Formula  Space group  Case  Theory  Remark  Result
RuPt  P4/mmm  +5.4% shear strain between [100] and [001]  MACE-MPA-0 (machine-learned potential)  -  E_strained − E_unstrained 26.61 meV/atom; shear stress σs 10.69 GPa
strontium dioxide (SrO2)  Cmcm  -3% uniaxial strain along [100]  DFT-LDA  -  E_strained − E_unstrained 0.630 meV/atom; stress along the uniaxial loading direction (positive for tension) -0.357 GPa
S  C2221  -1.5% biaxial strain in the (001) plane  PET-OMAD-S+D3(BJ) (machine-learned potential)  -  E_strained − E_unstrained 1.127 meV/atom; half-trace of the in-plane stress tensor (compression negative) -0.596 GPa
MgCdZn2S4  P-42m  +2% biaxial strain in the (001) plane, other dimensions held  mBEEF  -  E_strained − E_unstrained 10.84 meV/atom; half-trace of the in-plane stress tensor (compression negative) 2.906 GPa
In2Al2SbAs3  P-4m2  +0.75% uniaxial strain along [001]  DFT-LDA  -  E_strained − E_unstrained 0.252 meV/atom; stress along the uniaxial loading direction (positive for tension) 0.415 GPa
TiAu4  I4/m  -0.75% uniaxial strain along [100]  EAM (force field)  -  E_strained − E_unstrained 0.128 meV/atom; stress along the uniaxial loading direction (positive for tension) -0.328 GPa
In3BN3P  P3m1  +2% biaxial strain in the (11-20) plane, other dimensions held  AM05  -  E_strained − E_unstrained 11.24 meV/atom; half-trace of the in-plane stress tensor (compression negative) 6.078 GPa
Co2SbAsS2  P21  +3% uniaxial strain along [001], other dimensions held  PET-OMat-S+D3(BJ) (machine-learned potential)  -  E_strained − E_unstrained 11.54 meV/atom; stress along the uniaxial loading direction (positive for tension) 7.949 GPa
BaSiO3  R-3m  -1.2% biaxial strain in the (11-20) plane  rigid-ion Morse (force field)  -  E_strained − E_unstrained 3.499 meV/atom; half-trace of the in-plane stress tensor (compression negative) -3.847 GPa
Al4P2AsSb  Amm2  -1.5% biaxial strain in the (001) plane  DFT (PBEsol)  -  E_strained − E_unstrained 3.668 meV/atom; half-trace of the in-plane stress tensor (compression negative) -1.691 GPa
CaRu2GeAs  I4mm  +1% biaxial strain in the (100) plane  PET-OMat-S (machine-learned potential)  -  E_strained − E_unstrained 2.120 meV/atom; half-trace of the in-plane stress tensor (compression negative) 1.800 GPa
K2AgIrCl6  P-3m1  +1% uniaxial strain along [1-100], other dimensions held  DFT-LDA  -  E_strained − E_unstrained 0.168 meV/atom; stress along the uniaxial loading direction (positive for tension) 0.373 GPa
MgSnP2O8  C2/m  -1.5% biaxial strain in the (100) plane  SevenNet-0 (machine-learned potential)  -  E_strained − E_unstrained 3.112 meV/atom; half-trace of the in-plane stress tensor (compression negative) -2.875 GPa
zinc-blende boron monophosphide  -  -2.4% uniaxial strain along [001], other dimensions held  optB88-vdW  -  E_strained − E_unstrained 7.327 meV/atom; stress along the uniaxial loading direction (positive for tension) -8.168 GPa
alpha′-Ag3In  -  -0.5% uniaxial strain along [111]  DFT (PBEsol)  doubtful: the k-mesh, or the interpolation on it, may be too coarse  E_strained − E_unstrained -0.009 meV/atom; stress along the uniaxial loading direction (positive for tension) -0.196 GPa
periclase (magnesium monoxide)  -  +2.4% biaxial strain in the (110) plane  PET-OMat-S (machine-learned potential)  -  E_strained − E_unstrained 11.96 meV/atom; half-trace of the in-plane stress tensor (compression negative) 8.023 GPa
η-AuSn4  Ccce  -3% uniaxial strain along [100]  HSE06 hybrid DFT  doubtful  E_strained − E_unstrained 3.909 meV/atom
Cu2TeBr6  R-3  +1.2% uniaxial strain along [1-100]  rev-vdW-DF2  -  E_strained − E_unstrained 0.370 meV/atom; stress along the uniaxial loading direction (positive for tension) 0.349 GPa
Nb3Co2Cu  P-3m1  -2% uniaxial strain along [11-20]  MACE-MPA-0 (machine-learned potential)  -  E_strained − E_unstrained 1.058 meV/atom; stress along the uniaxial loading direction (positive for tension) -1.393 GPa
AlBN2  P-4m2  +1% biaxial strain in the (001) plane  DFT (PBEsol)  -  E_strained − E_unstrained 2.393 meV/atom; half-trace of the in-plane stress tensor (compression negative) 4.935 GPa
Mg5Se2Te3  I-4m2  +0.8% uniaxial strain along [001]  optB88-vdW  -  E_strained − E_unstrained 0.119 meV/atom; stress along the uniaxial loading direction (positive for tension) 0.166 GPa
manganese monotelluride (MnTe)  Cmc21  +1.2% biaxial strain in the (100) plane  SevenNet-0+D3(BJ) (machine-learned potential)  doubtful  E_strained − E_unstrained 1.441 meV/atom; half-trace of the in-plane stress tensor (compression negative) 0.628 GPa
B5N3PAs  Imm2  +3% biaxial strain in the (100) plane  mBEEF  -  E_strained − E_unstrained 26.97 meV/atom; half-trace of the in-plane stress tensor (compression negative) 17.05 GPa
aluminium monotelluride (AlTe)  R-3m  -1.5% biaxial strain in the (0001) plane  r²SCAN+rVV10  -  E_strained − E_unstrained 4.080 meV/atom; half-trace of the in-plane stress tensor (compression negative) -1.416 GPa
cubic perovskite CsHgF3  -  -3.6% biaxial strain in the (111) plane, other dimensions held  PET-OMat-S (machine-learned potential)  -  E_strained − E_unstrained 19.19 meV/atom; half-trace of the in-plane stress tensor (compression negative) -4.576 GPa
Tl2ICl  Amm2  +0.5% biaxial strain in the (001) plane  rVV10  -  E_strained − E_unstrained 0.256 meV/atom; half-trace of the in-plane stress tensor (compression negative) 0.229 GPa
zinc monoxide (ZnO)  F-43m  -2.4% uniaxial strain along [110], other dimensions held  DFT (PBEsol)  -  E_strained − E_unstrained 5.831 meV/atom; stress along the uniaxial loading direction (positive for tension) -5.288 GPa
gamma''-NbNi3  I4/mmm  -0.5% uniaxial strain along [110]  PET-OMat-S (machine-learned potential)  -  E_strained − E_unstrained 0.240 meV/atom; stress along the uniaxial loading direction (positive for tension) -1.251 GPa
rock-salt magnesium selenide  -  +3% biaxial strain in the (110) plane  DFT-LDA  -  E_strained − E_unstrained 14.77 meV/atom; half-trace of the in-plane stress tensor (compression negative) 4.030 GPa
wurtzite gallium mononitride  P63mc  +1.2% uniaxial strain along [11-20]  r2SCAN meta-GGA  -  E_strained − E_unstrained 1.431 meV/atom; stress along the uniaxial loading direction (positive for tension) 3.461 GPa
ScGaAlN3  Imm2  +0.75% uniaxial strain along [010]  SCAN+rVV10  -  E_strained − E_unstrained 0.495 meV/atom; stress along the uniaxial loading direction (positive for tension) 2.170 GPa
YCu2Al3  P6/mmm  +4.5% shear strain between [0001] and [11-20]  MACE-MPA-0 (machine-learned potential)  -  E_strained − E_unstrained 7.943 meV/atom; shear stress σs 3.347 GPa